Simulation summary

| Crystal | Case | Method | Remark | Atoms-in-molecules (AIM) charge on Rh in the ground state [e] | Final-state partial charge on Rh from Bader analysis, including the charge of the core hole [e] |
|---|---|---|---|---|---|
| pristine rhodium (111) substrate | surface Rh atom (bonded to 9 Rh, and to C of the adsorbate; 0.1 Å above the adsorbate-free surface's top heavy atom) beside the adsorbed product of the step SiMe3* → SiMe2* + Me* (earlier: SiMe3(NMe2) dissociates at its bond to NMe2), surface concentration Γ = 1.01 nm⁻² | r2SCAN on r2SCAN+rVV10 geometries | the product may have lower forms | 0.06 | -0.08 |